Calculations on the (001) surface of LiAlO2 (space group P41212) (9.4 Å film) with HSE06@PBE yield an E_vac − E_VBM of 7.65 eV. With HSE06@PBE, we obtain for the (100) surface plane of Ga₅P₄As (space group Imm2, no. 44) (film 3.9 angstroms in thickness) an E_vac − E_VBM of 5.98 eV. Calculations on the (001) surface plane of Sc₂InN₃ (space group Immm, no. 71) (film 9.7 angstroms in thickness) with GGA-PBE yield an E_vac − E_VBM of 3.80 eV. Calculations on a sheet of NbMoReS6 with r²SCAN yield an E_vac − E_VBM of 5.82 eV. With r²SCAN, we obtain for the (100) surface plane of Ga₃PAs₂ (space group Imm2, no. 44) (film 5.9 angstroms in thickness) an E_vac − E_VBM of 5.38 eV. Calculations on the (11-20) surface of LaYO3 (space group P3m1) (3.8 Å film) with GGA-PBE yield an E_vac − E_VBM of 4.45 eV. Calculations on the (110) surface of zinc-blende GaAs (space group F-43m) (18.3 Å film) with PBE+D3(BJ) yield an E_vac − E_VBM of 4.88 eV. In experiments on it, the ionisation energy is 5.5 eV (zinc blende, single crystal, (110) face, cleaved in UHV). Calculations on the (001) surface plane of rutile hafnia (film 6.4 angstroms in thickness) with r²SCAN yield an E_vac − E_VBM of 6.74 eV. Calculations on the (100) surface plane of orthorhombic magnesium silicon nitride (space group Pna2₁, no. 33) (film 10.6 angstroms in thickness) with GGA-PBE yield an E_vac − E_VBM of 4.76 eV. With revPBE+D3(BJ), we obtain for the (11-20) surface of InGaZnO4 (space group R3m) (8.3 Å film) an E_vac − E_VBM of 5.96 eV. Calculations on a sheet of BSb with r²SCAN yield an E_vac − E_VBM of 4.65 eV. Calculations on the (001) surface plane of triclinic ruthenium tetraphosphide (film 11.6 angstroms in thickness) with GGA-PBE yield an E_vac − E_VBM of 5.04 eV. Calculations on the (11-20) surface plane of potassium yttrium tetrafluoride (space group R-3m, no. 166) (film 4.0 angstroms in thickness) with LDA yield an E_vac − E_VBM of 8.01 eV. Calculations on the (11-20) surface plane of Hg₂Zn₃S₅ (space group R3m, no. 160) (film 7.8 angstroms in thickness) with GGA-PBEsol yield an E_vac − E_VBM of 5.90 eV. Calculations on the (11-20) surface of InGaS3 (space group R3c) (9.5 Å film) with r²SCAN yield an E_vac − E_VBM of 6.78 eV. With GGA-PBE, we obtain for the (010) surface plane of CsRbLu₂Se₄ (space group C2/m, no. 12) (film 8.4 angstroms in thickness) an E_vac − E_VBM of 4.31 eV. With GGA-PBE, we obtain for the (11-20) surface plane of Ge₂Si (space group P3m1, no. 156) (slab thickness 5.9 Å, H-passivated) an E_vac − E_VBM of 4.66 eV. Calculations on a sheet of Ge2SSe with HSE yield an E_vac − E_VBM of 4.60 eV. Calculations on the (0001) surface plane of hexagonal lanthana (space group P-3m1, no. 164) (film 18.1 angstroms in thickness) with GGA-PBEsol yield an E_vac − E_VBM of 5.51 eV. With HSE, we obtain for an atomically thin sheet of BaSnPCl (space group R3m, no. 160) (1-layer-thick film) (remark: doubtful) an E_vac − E_VBM of 5.14 eV. Calculations on an atomically thin sheet of Janus SnSSe (1-layer-thick film) with LDA (remark: doubtful) yield an E_vac − E_VBM of 6.09 eV. Calculations on the (11-20) surface of ScAlO3 (space group R3c) (5.1 Å film) with GGA-PBE yield an E_vac − E_VBM of 6.43 eV. Calculations on the (110) surface of AlN (space group Fm-3m) (10.0 Å film) with HSE yield an E_vac − E_VBM of 5.40 eV. When AlN (P63mc) is measured, the ionisation energy is 9.5 eV (air-exposed epitaxial film, unchanged after sputter and anneal, synchrotron ARUPS). Calculations on an atomically thin sheet of SnGeSe₂ (space group Pmc2₁, no. 26) (3L) with SCAN (remark: doubtful) yield an E_vac − E_VBM of 4.97 eV.